Simulation summary

Compound & Symmetry & System & Method & Result \\
\hline
ordered CdTe$_{0.8}$S$_{0.2}$ & No. 160 & - & AMSET without the carriers' screening of phonons (r2SCAN's bands fitted to HSE06's, with spin-orbit coupling) & electron mobility at 600 K (AMSET) 137 cm²/(V s); maximum n-type power factor at 600 K (AMSET) 3.3 μW/(cm K²); Seebeck coefficient calculated with AMSET at 600 K and an electron concentration of 10¹⁹ cm⁻³ -147 μV/K; peak dimensionless figure of merit for electron carriers at 600 K with an assumed phonon thermal conductivity κ$_{ph}$ 0.18; AMSET electron mobility along the second-best axis at 600 K 137 cm²/(V s); polar optical phonon scattering rate of electrons in the pure crystal at 600 K 77.2 per ps \\
CuAu2TaTe4 & P-42m & temperature: 600, carriers: electrons, doping: 19 & AMSET, without screening, in r2SCAN with spin-orbit coupling & electron mobility at 600 K (AMSET) 18 cm²/(V s); Seebeck coefficient calculated with AMSET at 600 K and an electron concentration of 10¹⁹ cm⁻³ -501 μV/K; maximum n-type power factor at 600 K (AMSET) 19.5 μW/(cm K²) \\
ordered TlIn$_{0.5}$Al$_{0.5}$Te$_2$ & No. 125 & temperature: 600, bands: hse06, carriers: electrons, doping: 19 & AMSET without the carriers' screening of phonons (r2SCAN's bands fitted to HSE06's, with spin-orbit coupling) & electron mobility at 600 K (AMSET) 13 cm²/(V s); AMSET electron mobility along the second-best axis at 600 K 11 cm²/(V s); POP share of the total electron scattering rate at 600 K (pure crystal) 96 %; polar optical phonon scattering rate of electrons in the pure crystal at 600 K 252.7 per ps; electron mobility at n = 10¹⁹ cm⁻³ and 600 K (AMSET) 13 cm²/(V s); electron conductivity σ$_n$ at 600 K (10¹⁹ electrons/cm³, AMSET) 20 S/cm \\
ordered RbNaSnSbBr$_{0.5}$Cl$_{0.5}$ & No. 164 & - & AMSET without the carriers' screening of phonons (r2SCAN's bands fitted to HSE06's, with spin-orbit coupling) & electron mobility at 600 K (AMSET) 32 cm²/(V s); maximum n-type power factor at 600 K (AMSET) 21.4 μW/(cm K²); Seebeck coefficient calculated with AMSET at 600 K and an electron concentration of 10¹⁹ cm⁻³ -417 μV/K; peak dimensionless figure of merit for electron carriers at 600 K with an assumed phonon thermal conductivity κ$_{ph}$ 0.85; AMSET electron mobility along the second-best axis at 600 K 47 cm²/(V s); polar optical phonon scattering rate of electrons in the pure crystal at 600 K 135.2 per ps \\
Sn$_2$GeTe$_3$ & No. 144 & - & AMSET without the carriers' screening of phonons (r2SCAN's bands fitted to HSE06's, with spin-orbit coupling) & electron mobility at 600 K (AMSET) 189 cm²/(V s); Seebeck coefficient calculated with AMSET at 600 K and an electron concentration of 10¹⁹ cm⁻³ -296 μV/K; AMSET electron mobility along the second-best axis at 600 K 155 cm²/(V s); polar optical phonon scattering rate of electrons in the pure crystal at 600 K 35.6 per ps; POP share of the total electron scattering rate at 600 K (pure crystal) 80 %; electron conductivity σ$_n$ at 600 K (10¹⁹ electrons/cm³, AMSET) 281 S/cm \\
ordered Mg$_{0.25}$Cd$_{0.5}$Zn$_{0.25}$Sb & No. 7 & temperature: 600, bands: hse06, carriers: electrons, doping: 19 & AMSET without the carriers' screening of phonons (r2SCAN's bands fitted to HSE06's, with spin-orbit coupling) & electron mobility at 600 K (AMSET) 188 cm²/(V s); AMSET electron mobility along the second-best axis at 600 K 197 cm²/(V s); POP share of the total electron scattering rate at 600 K (pure crystal) 95 %; polar optical phonon scattering rate of electrons in the pure crystal at 600 K 36.1 per ps; electron mobility at n = 10¹⁹ cm⁻³ and 600 K (AMSET) 161 cm²/(V s); electron conductivity σ$_n$ at 600 K (10¹⁹ electrons/cm³, AMSET) 258 S/cm \\
GeSiTe$_3$ & No. 5 & temperature: 600, bands: hse06, carriers: electrons, doping: 19 & AMSET without the carriers' screening of phonons (r2SCAN's bands fitted to HSE06's, with spin-orbit coupling) & electron mobility at 600 K (AMSET) 22 cm²/(V s); AMSET electron mobility along the second-best axis at 600 K 19 cm²/(V s); POP share of the total electron scattering rate at 600 K (pure crystal) 81 %; polar optical phonon scattering rate of electrons in the pure crystal at 600 K 76.3 per ps; electron mobility at n = 10¹⁹ cm⁻³ and 600 K (AMSET) 17 cm²/(V s); electron conductivity σ$_n$ at 600 K (10¹⁹ electrons/cm³, AMSET) 27 S/cm \\
AuMgAgSiTe$_4$ & No. 82 & temperature: 600, bands: hse06, carriers: electrons, doping: 19 & AMSET without the carriers' screening of phonons (r2SCAN's bands fitted to HSE06's, with spin-orbit coupling) & electron mobility at 600 K (AMSET) 153 cm²/(V s); AMSET electron mobility along the second-best axis at 600 K 143 cm²/(V s); POP share of the total electron scattering rate at 600 K (pure crystal) 93 %; polar optical phonon scattering rate of electrons in the pure crystal at 600 K 56.6 per ps; electron mobility at n = 10¹⁹ cm⁻³ and 600 K (AMSET) 95 cm²/(V s); electron conductivity σ$_n$ at 600 K (10¹⁹ electrons/cm³, AMSET) 153 S/cm \\